Calculations on an O vacancy near the interface of nitrided SiO2 on 4H-SiC(11-20) (distance to interface 1 = 5.3 Å, in a-SiO2, Si coordination number 2) with hybrid DFT (HSE06) (remark: one site in one model; shallow levels aren't counted) yield a stable charge state across the 4H-SiC band gap of 0.00 e.